Calculated properties

HISS predicts that the Fe$_{\mathrm{Si}}$ defect in silicon-I (spin magnetic moments of 4 and 5 μB in charge states 0 and -1, respectively) (remark: the spin is unsure; such values missed their lab check) has a Franck–Condon shift d$_{FC}$ in charge state 0, from the geometry of charge state -1 of 0.08 eV, a Huang–Rhys S of the final charge state 0 after a vertical transition at the geometry of charge state -1 of 2.9, an effective vibrational energy ħΩ of the charge 0 state along the 0/-1 configuration coordinate of 29 meV, a Franck–Condon shift d$_{FC}$ in charge state -1, from the geometry of charge state 0 of 0.08 eV, a Huang–Rhys S of the final charge state -1 after a vertical transition at the geometry of charge state 0 of 2.7 and an effective vibrational energy ħΩ of the charge -1 state along the 0/-1 configuration coordinate of 30 meV.

LAK predicts that a vacancy on an N site in a stack of m-HfO$_2$(010) with TiN(001) electrodes on both sides (in the interfacial atomic layer of the electrode at interface 1, 5 Ti nearest neighbours, areal density 9.4×10¹³ cm⁻²) (remark: one site in one model; not checked against measurements) has an E$_{form}$ (E$_F$ = electrode Fermi level, μ referenced to molecular N$_2$) of 3.13 eV.

ωB97X-D3(BJ) predicts that gaseous CuCl(OH)⁻ (singlet, anion of: chloro(hydroxo)copper) has an E$_{ZPE}$ of 0.354 eV.

r2SCAN predicts that the (31-44) twin boundary in hcp Ru has a r$_{void}$,max (void center to nearest nucleus) of 2.25 angstrom.

r2SCAN gives a Zn atom (bonded to 4 O; 3.80 Å from the defect) at interstitial H (charge +1; as a hydroxyl; nearest metals Ga at 2.4 Å, In at 2.6 Å, In at 2.8 Å, Zn at 2.9 Å and Ga at 3.1 Å) in amorphous InGaZnO$_4$ cooled from the melt at 270 K/ps (remark: not checked against measurements; a learned potential made the glass; without the cell's charged background, about 0.2 eV higher per unit of positive charge; with the core hole its sign may differ) a Zn 1s binding energy shift without final-state effects, relative to the Zn average in the defect-free film of 0.21 eV and a change in the atom's initial-state Zn 1s binding energy on introducing the defect of 0.23 eV.

r2SCAN on r2SCAN+rVV10 geometries predicts that 2H-WSe$_2$:As (P63/mmc, 6.25% Se-site substitution, [As] = 2.0×10²¹ cm⁻³) (bulk layered host at its undoped r2SCAN+rVV10 lattice constants, regularly spaced neutral dopants, without spin-orbit effects) (remark: not checked against measurements) has a Fermi level penetration into the valence band (rigid bands of the pure host, same hole density) of 0.456 eV and a g(E$_F$) of the undoped host in the rigid-band model at equal hole concentration of 1.2e+22 per eV per cm³.

optB88-vdW//rev-vdW-DF2 predicts that the reaction Al(C2H5)3* → Al(C2H5)2* + C2H5* on Al/Ni-terminated NiAl(110) precovered with 1.8 (Cp) per nm² (periodic surface cell of 1.64 square nanometres) (remark: the same calculation in rev-vdW-DF2 missed its lab check on clean surfaces' barriers; only an estimate, as no saddle converged; the clean surface's cell may differ in width) has a ΔΔE_TS (covered − clean, each vs. gas phase) of -0.19 eV.

ωB97X-D3(BJ) gives gaseous InMe3(NHMe2)⁺ (doublet, cation of: (dimethylamine)trimethylindium) a Hirshfeld atomic charge of In of 0.62 e, a least positive methyl ligand charge (Hirshfeld) of -0.09 e, a highest Hirshfeld charge on any one methyl ligand of 0.19 e, a Hirshfeld charge on the dimethylamine ligand of 0.37 e, a Hirshfeld ρ$_s$(In) of 0.12 and a lowest spin population on any one methyl ligand from Hirshfeld analysis of 0.04.

optB88-vdW//r2SCAN+rVV10 predicts that (cyclopentadienyl)trimethoxohafnium adsorbed on methyl-functionalized amorphous SiO$_2$ (model of SiOCH) with 2.8 Si-CH$_3$/nm² and 1.4 OH/nm² (1.45 nm² periodic slab model) (remark: not checked against measurements; one patch of a glass that a learned potential made; the slab may have a lower form) has an E$_{ads}$ of the molecule (negative = bound) of -1.24 eV.

ωB97M-V//ωB97X-D3(BJ) predicts that dissociative electron ionisation of an isolated SiH$_2$(OH) molecule into SiH$_2$⁺, neutral OH and 2 outgoing electrons (remark: not checked against measurements) has a thermochemical onset at 0 K of 13.17 eV.

r2SCAN predicts that an O atom (bonded to 4 Zn; 1.65 Å from the defect) at interstitial H (charge +1; as a hydroxyl; nearest metals Zn at 2.3 Å, Zn at 2.4 Å, Zn at 2.4 Å, Zn at 2.6 Å and Zn at 2.6 Å) in amorphous indium-zinc oxide (1:3 In:Zn) (remark: such values missed their lab check; a learned potential made the glass) has a C_Q (e²qQ/h) of ¹⁷O of 1.58 MHz and an EFG tensor asymmetry of 0.73.

r2SCAN ΔSCF on r2SCAN+rVV10 geometries gives a surface Cu atom (bonded to 9 Cu, and to Al of the adsorbate; level with the adsorbate-free surface's top heavy atom; one of 3 alike) beside reacted Al2Cl6 (split into Al2Cl5 (on Cu) and Cl (on Cu)) on bare Cu(111) surface (1.14 nm⁻² coverage) (remark: its lab check passed, but had no case like this; other products may be lower) a binding energy of the Cu 2p3/2 photoemission line (zero at the Fermi level, calibrated using one measured line) of 932.82 eV, a Cu 2p3/2 chemical shift referenced to the substrate's own Cu 2p3/2 line of 0.02 eV, a Cu 2p3/2 XPS shift due to initial-state effects, measured from the substrate's own peak of -0.04 eV and a ΔBE_final(Cu 2p3/2) vs. substrate peak of 0.06 eV.